First-principles data

Within GGA-PBEsol, Pd substituting for Ir (14-fold site) in Zr3Ir4 [R-3] (1 in 16) is found to have a substitution energy E_sub of -0.35 eV.
Within r2SCAN+D3(BJ), Au substituting for Se in beta-indium monoselenide [#194] (substitution level 1/16) (remark: doubtful) is found to have a substitution energy E_sub of 2.52 eV.
Zn substituting for In in InV4C2Sb [#187] (substitution level 1/4) was studied in r²SCAN, where its substitution energy E_sub equals 0.21 eV.
Ta substituting for Ge in titanium germanide (Ti5Ge3) [#193] (substitution level 1/12) was studied in MACE-MPA-0 (machine-learned potential), where its substitution energy E_sub equals 2.67 eV.